Within SevenNet-0 (machine-learned potential), hexagonal NbPdAl in No. 194 is found to have a Hill shear modulus of 41.04 GPa, a Hill-averaged Young's modulus of 114.4 GPa, a c11 of 251.7 GPa, a c12 of 161.8 GPa, a c13 of 141.2 GPa and a c33 of 229.6 GPa.
cubic SrAl5 in No. 216 was studied in WC (remark: doubtful), where its density of states within about 0.2 eV of the Fermi energy equals 0.584 states/eV per atom.
rhombohedral MgPb2Sn2S5 in No. 160 was studied in DFT (r2SCAN), where its E_form equals -0.7 eV per atom.
tetragonal HgAt2 in No. 137 was studied in PET-MAD-S 1.6+D3(BJ) (machine-learned potential) (remark: without LO-TO splitting), where its highest phonon wavenumber at q = 0 (without LO–TO splitting) equals 113 cm⁻¹.
orthorhombic Rb3NbO4 in No. 44 was studied in DFT (LDA), where its average volume per atom equals 21 Å³ per atom.
Within DFT (PBEsol), cubic thallium hexachloroplatinate in No. 225 is found to have an E_form of -0.8 eV per atom.
Within ωB97X, orthorhombic CsPSSe2 in No. 71 (under uniaxial strain of +1.6% in the [100] direction, other dimensions fixed) is found to have a calculated band-gap energy of 7.0 eV.
triclinic ordered HfS2Br1.5Cl0.5 in No. 1 was studied in SevenNet-0+D3(BJ) (machine-learned potential), where its average volume per atom equals 24 Å³ per atom.
Within DFT (PBEsol), orthorhombic CsVTe3 in No. 20 is found to have an average volume per atom of 32 Å³ per atom.
Within N12, tetragonal vanadium diselenide in No. 136 is found to have an average volume per atom of 19 Å³ per atom.
hexagonal NaZnP in No. 187 was studied in MS1, where its average volume per atom equals 21 Å³ per atom.
Within PET-OMat-S (machine-learned potential), cubic MgHfPtZn in No. 216 is found to have a lowest zone-center optical phonon frequency (negative if imaginary) of 90.38 cm⁻¹.
orthorhombic TaAl in No. 63 was studied in DFT (PBEsol) (remark: without LO-TO splitting), where its highest phonon wavenumber at q = 0 (without LO–TO splitting) equals 406 cm⁻¹.
orthorhombic La2AuAg3 in No. 25 (under 2 GPa) was studied in vdW-DF-cx, where its density of states within about 0.2 eV of the Fermi energy equals 0.893 states/eV per atom.
Within HISS, In2Al5As4Bi3 in R3m is found to have an average volume per atom of 28 Å³ per atom.
orthorhombic CaZr2TeO8 in No. 65 (+3% equibiaxial strain in (001)) was studied in HSEsol, where its average volume per atom equals 13 Å³ per atom.
Within DFT (r2SCAN), monoclinic Cu2NiPbO4 in No. 10 (at the lattice parameters of Cu2NiSnO4) (remark: doubtful: the gap is so narrow that the bands may be crossed or inverted) is found to have a calculated band-gap energy of 0.1 eV.
tetragonal TlGa2AlAs4 in No. 121 was studied in DFT (PBEsol), where its c44 equals 45.55 GPa, its Poisson's ratio from the Hill-averaged bulk and shear moduli equals 0.264, its polycrystalline P-wave velocity equals 4.375 km s⁻¹, its transverse acoustic velocity v_T in polycrystalline form equals 2.476 km s⁻¹ and its Debye temperature Θ_D from the average sound velocity equals 282.8 K.
K4SiGeSb4 in I222 was studied in hybrid DFT (HSE06), where its average volume per atom equals 37 Å³ per atom.
hexagonal Co3Ni in No. 187 was studied in r2SCAN+rVV10, where its average volume per atom equals 11 Å³ per atom.
triclinic sodium tribromide in No. 2 was studied in B1WC, where its calculated band-gap energy equals 2.7 eV.
Within DFT (r2SCAN), rhombohedral KBr2Cl in No. 166 is found to have an average volume per atom of 46 Å³ per atom.
Within hybrid DFT (HSE06), monoclinic Cd2AgInS4 in No. 8 (at the lattice parameters of Mg2AgInS4) is found to have a calculated band-gap energy of 1.4 eV.
Within N12, monoclinic Cu2CdSnSeTe3 in No. 8 (+3% uniaxial strain parallel to [010]) is found to have an energy difference ΔE with respect to the unstrained lattice of 4.146 meV atom⁻¹ and a uniaxial tensile stress (negative in compression) of 1.619 GPa.